r2SCAN+rVV10 predicts that bis(ethylbenzene)molybdenum adsorbed on a full inhibitor layer of trimethoxy(propyl)silane (bound by Si(nPr)(OMe)3 → SiC5H13O2* + CH3O*; 1.7 per nm²) on pristine TiN(100) (in-plane cell area 1.78 nm²) has a minimum H(molecule)–O(inhibitor) distance of 2.25 Å, a h(Mo) of the precursor above the uppermost heavy atom of the unperturbed layer of 1.3 Å and a net charge of the adsorbed molecule by Bader charge analysis of 0.00 e.
r2SCAN+rVV10 predicts that dichlorobis(cyclopentadienyl)hafnium adsorbed on a full inhibitor layer of acetic acid (bound by AcOH + NH2* → C2H3O2* + NH3; 4.3 per nm²), less one molecule per cell, on NH2/NH-terminated amorphous Si3N4 (4.3 NH2/nm², 4.3 NH/nm²) (in-plane cell area 1.16 nm²) (remark: one patch of a glass that a learned potential made; the slab has a lower form) has a minimum H(molecule)–O(inhibitor) distance of 2.42 Å, a h(Hf) of the precursor above the uppermost heavy atom of the unperturbed layer of 1.4 Å and a net charge of the adsorbed molecule by Bader charge analysis of 0.01 e.